Computed values

Within PET-OMat-S (machine-learned potential), the Pt-Zn compound Pt7Zn in Fm-3m is found to have an energy of formation of -0.19 eV per atom. NaCaLaH6 (sodium calcium lanthanum hydride) in P3 was studied in PET-MAD-S 1.6 (machine-learned potential), where its energy of formation equals -0.56 eV per atom. Within HSE, the Nb-Ru-Mo compound Nb3Ru4Mo in P4/mmm (remark: doubtful: it includes the strain energy of another functional's geometry) is found to have an energy of formation of -0.15 eV per atom. Within DFT-LDA, the Zn-Ga-Y compound ZnGa3Y4 in Imm2 (remark: doubtful: it includes the strain energy of another functional's geometry) is found to have an energy of formation of -0.31 eV per atom. AuYSTe in R-3m was studied in MS-B86bl (remark: doubtful: it includes the strain energy of another functional's geometry), where its energy of formation equals -1.15 eV per atom. Ge6S2Te3Se in Cm was studied in GGA-PBEsol, where its energy of formation equals -0.17 eV per atom. the Cd-Sc-Zn compound Cd2ScZn in F-43m was studied in r²SCAN, where its energy of formation equals -0.23 eV per atom. Within HSE06+D3(BJ), SbSI in C2/m is found to have an energy of formation of -0.57 eV per atom. In the lab, SbSI (phase not stated) shows a formation enthalpy of -25.4 kcal/mol (vapour pressure measurement). Within r²SCAN, ZrTi2RuN4 (zirconium titanium ruthenium nitride) in R3m is found to have an energy of formation of -1.32 eV per atom. SrPbNb2O8 (strontium lead niobium oxide) in C2/m was studied in SevenNet-0 (machine-learned potential), where its energy of formation equals -2.23 eV per atom. Mg2PtO4 in Imma was studied in r2SCAN+rVV10, where its energy of formation equals -2.03 eV per atom. Within SCAN, the Y-Zn-Al compound Y2ZnAl in Fm-3m (remark: doubtful: it includes the strain energy of another functional's geometry) is found to have an energy of formation of -0.45 eV per atom. CsCdAs (cesium cadmium arsenide) in C2/m was studied in PET-MAD-S 1.6 (machine-learned potential) (remark: doubtful: it relaxed to a cell whose proportions differ from the given one's by over 8%), where its energy of formation equals -0.48 eV per atom. Within r²SCAN, LaZn2InGe (lanthanum zinc indium germanide) in Imm2 is found to have an energy of formation of -0.48 eV per atom. SnMgAsSb in R3m was studied in revTPSS (remark: doubtful: it includes the strain energy of another functional's geometry), where its energy of formation equals -0.23 eV per atom. MgAg5 in P-62m was studied in SevenNet-l3i5 (machine-learned potential), where its energy of formation equals -0.11 eV per atom. Within GGA-PBEsol, the Sr-Cu-Pt-Sn compound SrCuPtSn2 in I-4m2 is found to have an energy of formation of -0.52 eV per atom. the Mo-Cu-Rh compound Mo2CuRh in I4/mmm was studied in DFT-LDA, where its energy of formation equals 0.07 eV per atom. Within DFT-LDA, CdGeIn4O8 in R3m is found to have an energy of formation of -1.58 eV per atom. Within r²SCAN, SrTiP2O8 in P-3 is found to have an energy of formation of -2.98 eV per atom. MgY2ScAs (magnesium yttrium scandium arsenide) in P4/mmm was studied in HSE, where its energy of formation equals -0.51 eV per atom. Within DFT-LDA, KTaAs2 (potassium tantalum arsenide) in I-42d is found to have an energy of formation of -0.09 eV per atom. Bi3AlSe6 (bismuth aluminum selenide) in R3m was studied in r2SCAN+D4 (remark: doubtful: it includes the strain energy of another functional's geometry), where its energy of formation equals -0.52 eV per atom. Within PET-MAD-S 1.6+D3(BJ) (machine-learned potential), Zn2PAt in I-42d is found to have an energy of formation of -0.43 eV per atom.